When wurtzite AlN containing 8.33 at.% scandium relative to total cations ((0001) monodomain film, in-plane biaxial strain -3%, a single quasi-random Al44Sc4N48 configuration) is calculated with r2SCAN+rVV10, the frozen-ion piezoelectric stress coefficient e33 is -0.63 C/m², the e33, ionic part is 1.73 C/m² and the unrelaxed-ion elastic constant C33 is 505 GPa.
When O substituting for one Si atom in the top layer of the Ni/Si-terminated NiSi(111) surface (lattice parameters b < a < c, O moves off the lattice site on relaxation) is calculated with BEEF-vdW on rescaled rev-vdW-DF2 geometries (remark: the same calculation in rev-vdW-DF2 missed its lab check on pure metals), the substitutional formation energy E_f (μ_O from gaseous H2O minus H2, μ_Si from bulk solid Si) is 0.23 eV.